According to r2SCAN+rVV10, ordered MgTe0.2Se0.8 (P3m1) (for T = 300 K) has a lattice thermal conductivity along the a axis of 12 W/mK, a b-direction phonon thermal conductivity kph of 12 W/mK and a lattice thermal conductivity κl in the c direction of 5.4 W/mK.